r2SCAN run on MnZnSn (P4/nmm) (remark: not the ground state) finished: lowest q = 0 optical phonon frequency ν_opt (minus sign if imaginary) = 80.03 cm⁻¹
r2SCAN run on Si4CGe3 (P-4m2, #115) finished: lowest q = 0 optical phonon frequency ν_opt (minus sign if imaginary) = 91.45 cm⁻¹
HSE06 run on ruthenium aluminum silicide Ru2AlSi2 (P-3m1, #164), on the lattice of Co2AlSi2 finished: lowest q = 0 optical phonon frequency ν_opt (minus sign if imaginary) = 165.7 cm⁻¹
PET-OMAD-S (machine-learned potential) run on lithium zirconium ruthenium arsenide LiZrRuAs (F-43m, #216) finished: lowest q = 0 optical phonon frequency ν_opt (minus sign if imaginary) = 160.2 cm⁻¹, κ_l,avg (300 K) = 7.520 W/(m K), orientation-averaged phonon thermal conductivity at 300 K for isotopically pure material = 7.751 W/(m K)
PET-OMat-S (machine-learned potential) run on WVGe2Si2 (Amm2, #38) finished: lowest q = 0 optical phonon frequency ν_opt (minus sign if imaginary) = 133.3 cm⁻¹
SevenNet-0 (machine-learned potential) run on CaMgYWO6 (Cm) finished: lowest q = 0 optical phonon frequency ν_opt (minus sign if imaginary) = 87.89 cm⁻¹
PET-OMAD-S (machine-learned potential) run on molybdenum vanadium copper germanide MoVCu2Ge4 (P4mm, #99) finished: lowest q = 0 optical phonon frequency ν_opt (minus sign if imaginary) = 100.1 cm⁻¹
LDA run on vanadium dioxide (Fm-3m, #225), on the lattice of CrO2 finished: lowest q = 0 optical phonon frequency ν_opt (minus sign if imaginary) = 136.6 cm⁻¹
PET-OMat-S (machine-learned potential) run on zirconium molybdenum nitride ZrMoN2 (Amm2, #38) finished: lowest q = 0 optical phonon frequency ν_opt (minus sign if imaginary) = 194.8 cm⁻¹
PBEsol run on KAlSbH (R3m) finished: lowest q = 0 optical phonon frequency ν_opt (minus sign if imaginary) = 85.16 cm⁻¹, ⟨ε_∞⟩ = 7.073, static refractive index n(0) averaged over directions = 2.659, Δn (n_e − n_o) = -0.707
HSE06 run on cesium rubidium cadmium phosphide CsRbCd2P2 (P4mm, #99), +1.6% biaxial strain in the (001) plane finished: lowest q = 0 optical phonon frequency ν_opt (minus sign if imaginary) = 59.09 cm⁻¹
r2SCAN run on Sc2RuPt (P4/mmm), +3% biaxial strain in the (100) plane finished: lowest q = 0 optical phonon frequency ν_opt (minus sign if imaginary) = 114.7 cm⁻¹
MACE-MPA-0 (machine-learned potential) run on SbInSe3 (R3c, #161) finished: lowest q = 0 optical phonon frequency ν_opt (minus sign if imaginary) = 23.69 cm⁻¹
PET-MAD-S 1.6 (machine-learned potential) run on lithium cadmium arsenide LiCdAs (P63mc, #186) finished: lowest q = 0 optical phonon frequency ν_opt (minus sign if imaginary) = 55.63 cm⁻¹
r2SCAN run on Pb5S3Se2 (R-3m, #166), -4.5% uniaxial strain along [0001], other dimensions held finished: lowest q = 0 optical phonon frequency ν_opt (minus sign if imaginary) = 33.54 cm⁻¹
r2SCAN run on GeSi7 (P-4m2, #115), +3% biaxial strain in the (001) plane finished: lowest q = 0 optical phonon frequency ν_opt (minus sign if imaginary) = 115.4 cm⁻¹, κ_l,avg (300 K) = 64.37 W/(m K), in-plane (⊥ c) lattice thermal conductivity at 300 K = 75.70 W/(m K), c-axis phonon thermal conductivity κ_ph at T = 300 K = 41.72 W/(m K), orientation-averaged phonon thermal conductivity at 300 K for isotopically pure material = 71.48 W/(m K)
PBEsol run on intermetallic SrCa2Bi2 (P-3m1, #164) finished: lowest q = 0 optical phonon frequency ν_opt (minus sign if imaginary) = 56.15 cm⁻¹
SevenNet-0 (machine-learned potential) run on L21 NbRu2Al, +1.6% uniaxial strain along [001] finished: lowest q = 0 optical phonon frequency ν_opt (minus sign if imaginary) = 24.95 cm⁻¹
PET-MAD-S 1.6 (machine-learned potential) run on Al3BP3Sb (Amm2, #38) finished: lowest q = 0 optical phonon frequency ν_opt (minus sign if imaginary) = 87.18 cm⁻¹, κ_l,avg (300 K) = 54.59 W/(m K), orientation-averaged phonon thermal conductivity at 300 K for isotopically pure material = 55.92 W/(m K)
HISS+SOC run on L12 Pt3Al, -1.6% biaxial strain in the (110) plane finished: lowest q = 0 optical phonon frequency ν_opt (minus sign if imaginary) = 111.1 cm⁻¹
PET-OMAD-S (machine-learned potential) run on intermetallic Li2MgGa (Fm-3m, #225) finished: lowest q = 0 optical phonon frequency ν_opt (minus sign if imaginary) = 148.9 cm⁻¹
SevenNet-0 (machine-learned potential) run on AuIn3Sb2Te2 (P-4m2) finished: lowest q = 0 optical phonon frequency ν_opt (minus sign if imaginary) = 22.14 cm⁻¹
SevenNet-0 (machine-learned potential) run on intermetallic Sc2AlIn (Fm-3m, #225) finished: lowest q = 0 optical phonon frequency ν_opt (minus sign if imaginary) = 109.5 cm⁻¹
r2SCAN run on alpha-germanium telluride (R3m, #160) finished: lowest q = 0 optical phonon frequency ν_opt (minus sign if imaginary) = 106.0 cm⁻¹, κ_l,avg (300 K) = 3.365 W/(m K), in-plane (⊥ c) lattice thermal conductivity at 300 K = 4.137 W/(m K), c-axis phonon thermal conductivity κ_ph at T = 300 K = 1.821 W/(m K), orientation-averaged phonon thermal conductivity at 300 K for isotopically pure material = 3.459 W/(m K); vs measured: thermal conductivity = 7 W/(m K) (300 K), thermal conductivity = 8 W/(m K) (300 K), thermal conductivity = 8 W/(m K) (rhombohedral, 300 K, total, p-type with high carrier concentration)